Computed values

| compound | space group | case | theory | ionization potential [eV] |
|---|---|---|---|---|
| Cl3MgRb | P63/mmc, #194 | (10-12) surface, top layer a half layer of Cl, then Mg, from the bulk band edges | HSE06 | 8.3 |